DFT results

When hexagonal CoAgCu₂ (No. 187) is calculated with GGA-PBEsol, the magnetization M is 0.4 Bohr magnetons per atom.
We ran GGA-PBE on the (110) surface of L21 Co₂MnGa (8.1 Å thick film) and found that its magnetization M is 1.2 Bohr magnetons per atom.